DFT results

PbCdSe₂ (P3m1, #156); TASK; direction-averaged hole mass mh (harmonic mean) 0.856 m_0
octalithium silicate (P6₃cm, #185); PBE; calculated direct gap Eg,dir 5.079 eV
BiSb₃Se₆, freestanding sheet; HSE06; calculated direct gap Eg,dir 1.309 eV
GeSiS4 (I-4); PET-OMat-S (machine-learned potential); bulk elastic modulus 22 GPa